Calculated properties

We ran DFT-r2SCAN on NbReO$_6$ [C2/m] and found that its V/N is 16 Å³/atom.
When KTaS$_3$ [Cc] is calculated with r2SCANh, the V/N is 27 Å³/atom.
When KBF$_4$ [F$\bar{4}$3m] is calculated with DFT-PBE, the calculated density is 1.07 g/cm³, the signed distance to the hull of all other phases (positive above) is 54 meV/atom and the cohesive energy E$_c$ is 4.93 eV per atom. Experimentally, KBF4 (Pnma) has a density of 2.559 g/cm³ (293 K).
We ran r2SCAN+rVV10 on MnNiP [P4/nmm] and found that its magnetization M is 0.0 μB/atom.
When Cs$_2$Mo$_3$O$_{10}$ [C2/c] is calculated with DFT-HSE06, the calculated direct gap E$_g$^dir is 5.15 eV, the calculated density is 3.92 g/cm³ and the signed distance to the hull of all other phases (positive above) is -23 meV/atom.
We ran DFT-r2SCAN on Nd2ZnO4 [Pmm2] (remark: 4f moments left out) and found that its magnetization M is 0.0 μB/atom.
When RbNa$_2$AuSi$_4$ [Pmmn] is calculated with r2SCAN+rVV10, the bulk modulus K is 31 GPa.
When Mg$_2$P$_2$O$_7$·2H$_2$O [Imm2] is calculated with DD-r2SCANH, the calculated electronic band gap is 10.1 eV.
We ran DFT-PBE on TiFeSi [Ima2] and found that its magnetization M is 0.0 μB/atom.
When Ta2OsPtSn2 intermetallic [P-4m2, tetragonal] (spin-unpolarized) is calculated with DFT-r2SCAN, the calculated density is 13.59 g/cm³ and the cohesive energy E$_c$ is 6.47 eV per atom.
We ran r2SCAN+rVV10 on RbTl$_2$NbO$_4$ [Imm2] and found that its bulk modulus K is 25 GPa.
When CrF2 [I4/mcm] is calculated with r2SCAN+U, the enthalpy of formation is -2.6 eV per atom. In the lab, CrF2 (P21/c) shows a formation enthalpy of -778 kJ/mol (298 K).
We ran DFT-r2SCAN on Fe$_2$CoH [Immm] and found that its calculated density is 7.73 g/cm³, its signed distance to the hull of all other phases (positive above) is 149 meV/atom, its cohesive energy E$_c$ is 4.07 eV per atom and its DOS at the Fermi level is 0.46 per eV per atom.
When Be$_4$ReN$_5$ [Cc] (compare: mixture) is calculated with PBEsol against the same mixture, the formation energy with respect to competing phases (PBEsol) is 65 meV/atom.
We ran DFT (LDA) on Zr$_6$H$_7$ [R3m] and found that its V/N is 12 Å³/atom.
We ran DFT-r2SCAN on CsNaF2 [P4/nmm] and found that its enthalpy of formation is -2.9 eV per atom.